HfF4(100), ligand transfer F* + In(CH3)3 → CH3* + InF(CH3)2, which hands CH3 to a top Hf atom (originally bonded to 6 F), 1.52 nm² cell; transition-state theory on HSE06-D3(BJ)//r2SCAN+rVV10 (remark: r2SCAN+rVV10 missed its lab check on barriers; the products lie above the transition state); log10 of the surface reaction rate constant in s⁻¹ at 150 °C, from the adsorbed state 11.5; log10 of the surface reaction rate constant in s⁻¹ at 250 °C, from the adsorbed state 11.7; log10 of the surface reaction rate constant in s⁻¹ at 350 °C, from the adsorbed state 11.9